Crystal; Space group; Method; Nearest-neighbour Rh–H distance [angstrom]; Nearest-neighbour Na–H distance [angstrom]
RhNa2H5; Pnma, #62; r²SCAN; 1.60; 2.34